{"formula": "hexagonal GaBNP", "sg": "P6̄m2", "case": "-1% biaxial strain in the (0001) plane", "xc": "PBE+D3(BJ)", "lowest optical-branch frequency at the BZ center (negative for an imaginary mode) [cm⁻¹]": 22.24}
{"formula": "AgMo7", "sg": "Im-3m", "xc": "EAM (force field)", "lowest optical-branch frequency at the BZ center (negative for an imaginary mode) [cm⁻¹]": 130.4}